* PdTe2Se3 (Pm): HISS+SOC (remark: doubtful: the cell and its end members may not have kept one structure) alloy formation enthalpy from the P2/m parent compounds PdTe5 and PdSe5 -48.95 meV atom⁻¹